Simulation summary

## B2O3 [Pbcn]
r²SCAN results
shear modulus: 171 GPa
Young's modulus: 380 GPa
lab value: B2O3 (amorphous): shear modulus = 6.4 GPa (solid-like (unrelaxed) modulus of the glass), Young's modulus = 17 GPa

## CdIn2Te4 (cadmium indium telluride) [I-42m, No. 121]
r²SCAN+rVV10 results
shear modulus: 15 GPa
Young's modulus: 38 GPa

## TiVP4 [Cm, No. 8], (20-1) face
r²SCAN results
surface energy: 1.01 J/m2

## La3NiInS7 [P63], (11-21) surface
r²SCAN results
remark: may be polar
surface energy: 0.67 J/m2